First-principles data

At the r²SCAN level, La3ScIn2 (Cmmm, no. 65) shows a ⟨V_Bader⟩(La) of 27.8 Å³, a ⟨V_Bader⟩(Sc) of 22.1 Å³ and a ⟨V_Bader⟩(In) of 39.5 Å³.
At the r²SCAN level, Ca3Mg3Zn2 (P-62m) shows a ⟨V_Bader⟩(Ca) of 16.4 Å³, a ⟨V_Bader⟩(Mg) of 27.0 Å³ and a ⟨V_Bader⟩(Zn) of 42.5 Å³.
According to r²SCAN, Mo12NiSi3 (Pmmm, no. 47) has a ⟨V_Bader⟩(Mo) of 14.7 Å³, a ⟨V_Bader⟩(Ni) of 12.7 Å³ and a ⟨V_Bader⟩(Si) of 14.6 Å³.
At the r²SCAN+rVV10 level, KMnP2Se7 (P1, no. 1) shows a ⟨V_Bader⟩(K) of 23.0 Å³, a ⟨V_Bader⟩(Mn) of 11.5 Å³, a ⟨V_Bader⟩(P) of 14.9 Å³ and a ⟨V_Bader⟩(Se) of 32.6 Å³.
At the r²SCAN level, Sr3Au4Sn7 (C2/m, no. 12) shows a ⟨V_Bader⟩(Sr) of 19.6 Å³, a ⟨V_Bader⟩(Au) of 28.6 Å³ and a ⟨V_Bader⟩(Sn) of 26.7 Å³.
According to r²SCAN, YPd2Au8 (C2/m) has a ⟨V_Bader⟩(Y) of 13.1 Å³, a ⟨V_Bader⟩(Pd) of 15.7 Å³ and a ⟨V_Bader⟩(Au) of 18.9 Å³.
At the r²SCAN+U level, YScCr2O6 (R3, no. 146) shows a ⟨V_Bader⟩(Y) of 12.3 Å³, a ⟨V_Bader⟩(Sc) of 8.8 Å³, a ⟨V_Bader⟩(Cr) of 7.7 Å³ and a ⟨V_Bader⟩(O) of 12.2 Å³.
According to r²SCAN, NbRuRhGa (F-43m) has a ⟨V_Bader⟩(Nb) of 12.5 Å³, a ⟨V_Bader⟩(Ru) of 17.4 Å³, a ⟨V_Bader⟩(Rh) of 17.0 Å³ and a ⟨V_Bader⟩(Ga) of 12.3 Å³.